DFT results

At the r²SCAN level, tetragonal SrPd₄Au₈ (I4/mmm) shows a net magnetic moment μ of 0.0 Bohr magnetons per atom.
At the r²SCAN level, tetragonal Cu₂MnSnTe₄ (I4̄2m) shows a density of 5.73 g/cm^3, a decomposition energy ΔE_d (compound minus competing phases) of 18 meV atom⁻¹ and a cohesion energy of 3.19 eV atom⁻¹.